IrRhTaZn [I-4m2] by r2SCAN (remark: without LO-TO splitting) → maximum zone-center phonon frequency (no LO-TO splitting) 203 cm^-1
AsGaInP [R3m] by r2SCAN (remark: without LO-TO splitting) → maximum zone-center phonon frequency (no LO-TO splitting) 358 cm^-1